Calculations on an O vacancy with added S near the interface of SiO2 on the polar faces of 4H-SiC (0.7 Å into the amorphous SiO2 from interface 2, the C face, (000-1), of 4H-SiC against SiO2) with HSE06 hybrid DFT (remark: one site in one model; the defect moves or rebonds away from this site; not checked against measurements) yield a binding energy with respect to atomic S (positive = exothermic binding), q = -2 → -2 of 2.66 eV.

Calculations on V_O + S near the interface of a-Al2O3 on a-In3GaZn2O8 (0.4 Å into the amorphous In3GaZn2O8 from interface 1) with r2SCAN meta-GGA (remark: one site in one model; a lower structure may be missing; the passivant doesn't stay bonded at the defect; includes a wider rearrangement of the stack; an unsure charge correction; its depth differs with its charge; not checked against measurements) yield an energy released on binding a free S atom, with the Fermi level at the valence-band maximum of amorphous In3GaZn2O8 of 6.40 eV and an energy gain on capture of a free S atom (positive if bound), Fermi level at the centre of the a-In3GaZn2O8 gap of 4.04 eV.

With HISS, we obtain for a Si dangling bond (backed by two Si and one Ge, a model of the Pb1 centre) with added S near the interface of SiO2 on Si0.75Ge0.25(001) strained to the silicon lattice (1.0 Å into the Si0.75Ge0.25 from interface 1) (remark: one site in one model; the site was built around H, so may be tight; a lower structure may be missing; the passivant also bonds to other atoms; its rebonding leaves an atom further out short of a bond; its depth differs with its charge; not checked against measurements) a binding energy with respect to atomic S (positive = exothermic binding), q = +1 → +1 of 4.29 eV, a binding energy with respect to atomic S (positive = exothermic binding), q = 0 → 0 of 4.14 eV, a binding energy relative to an isolated S atom (positive if bound) with the Fermi level at the valence band maximum of Si0.75Ge0.25 of 4.24 eV and a S binding energy E_b (free-atom reference, positive if bound, E_F at Si0.75Ge0.25 midgap) of 4.14 eV.

With HISS, we obtain for V_O + S near the interface of amorphous Al2O3 on beta-Ga2O3(-201) (1.1 Å into the β-Ga2O3 from interface 1) (remark: one site in one model; not checked against measurements) a binding energy with respect to atomic S (positive = exothermic binding), q = +2 → +2 of 1.52 eV, a binding energy with respect to atomic S (positive = exothermic binding), q = +1 → +1 of 2.37 eV, a binding energy with respect to atomic S (positive = exothermic binding), q = 0 → 0 of 2.83 eV, a binding energy (positive if bound) relative to a free S atom (Fermi level at the VBM of β-Ga2O3) of 1.52 eV, a binding energy (positive if bound) relative to a free S atom (Fermi level at mid-gap of β-Ga2O3) of 1.94 eV and a binding energy (positive if bound) relative to a free S atom (Fermi level at the CBM of β-Ga2O3) of 2.83 eV.

Calculations on an O vacancy with added S near the interface of amorphous HfO2 on amorphous SiO2 (1.2 Å into the amorphous HfO2 from interface 1) with HSE06 hybrid DFT (remark: one site in one model; includes a wider rearrangement of the stack; not checked against measurements) yield a binding energy with respect to atomic S (positive = exothermic binding), q = 0 → 0 of 5.92 eV and a detachment energy of sulfur as a free atom when the Fermi level lies at the conduction band edge of amorphous HfO2 of 5.92 eV.